{"formula": "I4/mcm Ta₂Si(112) on a F4̄3m ZnTe(111)B substrate, lattice match 2", "xc": "r2SCAN+rVV10", "minimum distance across the interface d_min [Å]": 2.47}
{"formula": "Ca(OH)2 on PdS2", "xc": "r2SCAN+rVV10", "interface binding energy [meV Å⁻²]": 12.9, "interlayer distance d [Å]": 2.23, "interface dipole potential step [eV]": -0.183}
{"formula": "P4̄m2 CdZnTe₂(100) [zincblende (110)]/Fddd RuAl₂(111), lattice match 2", "xc": "r2SCAN+rVV10 with HSE06 band edges", "valence band offset (CdZnTe₂ relative to RuAl₂) [eV]": -0.796, "conduction band offset (CdZnTe₂ relative to RuAl₂) [eV]": 0.139}
{"formula": "C2/m Ti8Se3(20-1) on I-42d AgGaSe2(101)", "xc": "r2SCAN+rVV10 with HSE06 band edges", "remark": "this method failed a lab check: a barrier's change between two metals on one substrate", "electron Schottky barrier [eV]": 0.504, "hole Schottky barrier [eV]": 0.884}
{"formula": "Ag(001) on Ti-ended Ti2SnC(0001) (211 MAX structure)", "xc": "r2SCAN+rVV10", "work of separation (WoS) [J m⁻²]": 3.36, "adhesion energy W_ad (capped at twice the metal's surface energy) [J m⁻²]": 2.59, "angle of contact [deg]": 0, "equilibrium interfacial distance d_0 [Å]": 2.32}
{"formula": "I-42m Cu2WS4(001) on Pm-3m SrTiO3(100)", "xc": "r2SCAN+rVV10", "work of interfacial separation [J m⁻²]": 0.458, "minimum distance across the interface d_min [Å]": 2.82, "interfacial dipole energy [eV]": -0.824}
{"formula": "P3̄1m CaSb₂O₆(112̄0)/R3̄m BaTiF₆(112̄0)", "xc": "r2SCAN+rVV10 with HSE06 band edges", "valence band offset (CaSb₂O₆ relative to BaTiF₆) [eV]": 2.22, "conduction band offset (CaSb₂O₆ relative to BaTiF₆) [eV]": 0.383}
{"formula": "Al1 Te3 Y1", "sg": "Pnma", "xc": "evGW0 from r2SCAN", "smallest direct gap from eigenvalue self-consistent GW0 [eV]": 2.07}